Simulation summary

formula, symmetry, case, functional, result
(010) orthorhombic AlCuAg surface, "Imm2, orthorhombic", 6.3 Å film, DFT-PBEsol, work function 4.23 eV
CaF2-type platinum dialuminide, -, -, DFT-PBEsol, density of states within about 0.2 eV of the Fermi level 0.393 states/eV per atom; mean Fermi velocity 9.928 10⁵ m/s